crystal & space group & method & density of states within about 0.2 eV of the Fermi energy [states/eV per atom] \\
\hline
TiTaPdAl$_{3}$ & Amm2 & hybrid DFT (HSE06) & 0.280 \\